compound & space group & system & method & remark & result & experiment \\
\hline
CoPt4Ni & P4/mmm, tetragonal & +1.5% uniaxial strain parallel to [100] & r²SCAN & - & density of states N(E) averaged over approximately EF ± 0.2 eV 0.786 states/eV per atom; spin polarization near the Fermi level -53.63 %; largest atomic spin magnetic moment 2.238 μ_B; energy difference ΔE with respect to the unstrained lattice 3.111 meV per atom; uniaxial stress (tension positive) 4.458 GPa & - \\
Hf2PdSb3 & P-4m2, tetragonal & - & HISS & - & density of states N(E) averaged over approximately EF ± 0.2 eV 0.303 states/eV per atom & - \\
CaCuSiGe2 & I4mm, tetragonal & - & MS2 & - & density of states N(E) averaged over approximately EF ± 0.2 eV 0.215 states/eV per atom & - \\
Ti4ZnInN2 & P-6m2, hexagonal & -3% strain along the [1-100] axis, no transverse cell relaxation & LAK & - & density of states N(E) averaged over approximately EF ± 0.2 eV 0.439 states/eV per atom & - \\
Li2AuGa & F-43m, cubic & - & optB86b-vdW & - & density of states N(E) averaged over approximately EF ± 0.2 eV 0.300 states/eV per atom; average vF 10.21 10⁵ m/s & - \\
Ag4Cd2InGa & Cmmm, orthorhombic & - & HSE06 & - & density of states N(E) averaged over approximately EF ± 0.2 eV 0.229 states/eV per atom & - \\
Pd & - & biaxial ε∥ = +0.8%, (110) plane & LAK & - & density of states N(E) averaged over approximately EF ± 0.2 eV 2.349 states/eV per atom; average vF 2.570 10⁵ m/s; unscreened plasma energy averaged over polarisation directions 6.491 eV; ρ0λ averaged over transport directions 5.264 10⁻¹⁶ Ω m²; energy difference ΔE with respect to the unstrained lattice 1.037 meV per atom; average in-plane stress (tensile positive) 1.258 GPa & unstrained Pd (Fm-3m): plasma energy = 5.67 eV (from infrared Drude fit, optical) \\
VPd2Au & P4/mmm, tetragonal & - & PBEsol & - & density of states N(E) averaged over approximately EF ± 0.2 eV 0.844 states/eV per atom; average vF 4.260 10⁵ m/s; modulus of rigidity (Hill average) 64.70 GPa; aggregate Young's modulus Y (VRH) 175.1 GPa; C11 319.5 GPa; C12 122.5 GPa & - \\
L12 MnNi3 & Pm-3m, cubic & biaxial ε∥ = -1.6%, (001) plane & HSE12s & - & density of states N(E) averaged over approximately EF ± 0.2 eV 0.298 states/eV per atom; spin polarization near the Fermi level -38.52 %; largest atomic spin magnetic moment 4.211 μ_B; energy difference ΔE with respect to the unstrained lattice -34.58 meV per atom; average in-plane stress (tensile positive) 3.441 GPa & unstrained MnNi3 (Pm-3m): ordered moment = 3.2 μB (for Mn, ordered alloy) \\
V4Mo & R-3m, rhombohedral & - & LDA & - & density of states N(E) averaged over approximately EF ± 0.2 eV 1.408 states/eV per atom & - \\
Ru4Al3Sn & Pmmm, orthorhombic & same cell size and shape as Ru4Al3Ge & SCAN+rVV10 & - & density of states N(E) averaged over approximately EF ± 0.2 eV 0.639 states/eV per atom & - \\
Ba2FeInO6 & Fm-3m, cubic & - & LDA & not the ground state & density of states N(E) averaged over approximately EF ± 0.2 eV 0.181 states/eV per atom; spin polarization near the Fermi level -51.97 %; largest atomic spin magnetic moment 2.448 μ_B & - \\
ZnAg & R-3m, rhombohedral & - & r2SCAN+D3(BJ)-ATM+SOC & - & density of states N(E) averaged over approximately EF ± 0.2 eV 0.265 states/eV per atom; average vF 12.63 10⁵ m/s & - \\
L12 CoPt3 & - & biaxial ε∥ = -3%, (001) plane & r2SCAN+SOC & - & density of states N(E) averaged over approximately EF ± 0.2 eV 0.797 states/eV per atom; largest atomic spin magnetic moment 2.225 μ_B; maximum absolute site-resolved orbital moment m_orb 0.051 μ_B & unstrained CoPt3 (Cu3Au type, Pm-3m): ordered moment = 1.64 μB (for Co, atomically ordered) \\
Ta2Nb2GeSi & P4mm & - & LAK & - & density of states N(E) averaged over approximately EF ± 0.2 eV 0.465 states/eV per atom & - \\
ScAgCuIn & F-43m, cubic & (001)-plane biaxial strain: +2%, cell clamped out of plane & r2SCAN+SOC & - & density of states N(E) averaged over approximately EF ± 0.2 eV 0.372 states/eV per atom; average vF 6.141 10⁵ m/s; energy difference ΔE with respect to the unstrained lattice 8.859 meV per atom; average in-plane stress (tensile positive) 3.813 GPa & - \\
D019 WCo3 & P6_3/mmc, hexagonal & biaxial ε∥ = -1%, (0001) plane & r²SCAN & - & density of states N(E) averaged over approximately EF ± 0.2 eV 0.579 states/eV per atom; spin polarization near the Fermi level 16.28 %; largest atomic spin magnetic moment 0.739 μ_B; energy difference ΔE with respect to the unstrained lattice 4.618 meV per atom; average in-plane stress (tensile positive) -6.748 GPa & - \\
Sr2CuAl & R3m, rhombohedral & - & r2SCAN+rVV10 & - & density of states N(E) averaged over approximately EF ± 0.2 eV 0.867 states/eV per atom; average vF 3.467 10⁵ m/s & - \\
AuAgIn3Sn & Pmm2, orthorhombic & under an applied pressure of 1.5 GPa & LDA & - & density of states N(E) averaged over approximately EF ± 0.2 eV 0.366 states/eV per atom & - \\
Pt3TeSe5 & P3m1, trigonal & - & r2SCAN+D3(BJ) & - & density of states N(E) averaged over approximately EF ± 0.2 eV 0.259 states/eV per atom & - \\
Si5GeSn4 & R3m & at 4 GPa & r2SCAN-L & - & density of states N(E) averaged over approximately EF ± 0.2 eV 0.020 states/eV per atom & - \\
TaTi3C2N2 & I4/mmm, tetragonal & - & r2SCAN+D3(BJ) & - & density of states N(E) averaged over approximately EF ± 0.2 eV 0.337 states/eV per atom & - \\
HfV4Mo3 & P4/mmm & - & PBEsol+SOC & - & density of states N(E) averaged over approximately EF ± 0.2 eV 1.242 states/eV per atom & - \\
ZrAuCuIn & F-43m, cubic & same cell size and shape as ZrIrCuIn & rSCAN & - & density of states N(E) averaged over approximately EF ± 0.2 eV 0.329 states/eV per atom; average vF 6.956 10⁵ m/s & - \\
SnHg4Se2Te3 & Cm & - & BLYP & - & density of states N(E) averaged over approximately EF ± 0.2 eV 0.225 states/eV per atom & - \\
Ti6PdCd & Pm-3, cubic & - & LDA & - & density of states N(E) averaged over approximately EF ± 0.2 eV 1.341 states/eV per atom & - \\
Mg2Pd2Sn & Immm & on the lattice of Mg2Pd2Ga & HSE06 & - & density of states N(E) averaged over approximately EF ± 0.2 eV 0.303 states/eV per atom & - \\
Sr2Co2OSe2F2 & I4/mmm, tetragonal & under an applied pressure of 12 GPa & r2SCAN-L & doubtful & density of states N(E) averaged over approximately EF ± 0.2 eV 0.282 states/eV per atom & - \\
CdSe & Fm-3m, cubic & under an applied pressure of 1 GPa & LDA & - & density of states N(E) averaged over approximately EF ± 0.2 eV 0.313 states/eV per atom; average vF 4.631 10⁵ m/s & - \\
Sn5GeSi3C & Cm, monoclinic & under an applied pressure of 1 GPa & PBEsol & - & density of states N(E) averaged over approximately EF ± 0.2 eV 0.066 states/eV per atom & - \\
GaGe2Bi & I-42d & on the lattice of GaGe2Sb & PBEsol & - & density of states N(E) averaged over approximately EF ± 0.2 eV 0.099 states/eV per atom & - \\
CuAl7 & P4/mmm, tetragonal & - & AM05 & doubtful & density of states N(E) averaged over approximately EF ± 0.2 eV 0.358 states/eV per atom & - \\